Within GAM, ordered Si0.5Ge0.5O2 (P2_1) is found to have a calculated lowest direct bandgap of 3.955 eV.
Within r2SCAN+SOC, AlPt2Y (P6_3/mmc) is found to have a formation enthalpy of -1.24 eV per atom.
Within MGGAC, O1-NiO2 (P-3m1) (+0.8% uniaxial strain along [1-100]) (remark: doubtful) is found to have an electron band mass of 0.92 m_e.
Cr7Ge (Pm-3) (biaxially strained by +2% in the (111) plane) was studied in mBEEF, where its density of states N(E) averaged over approximately E_F ± 0.2 eV equals 0.784 states/eV per atom.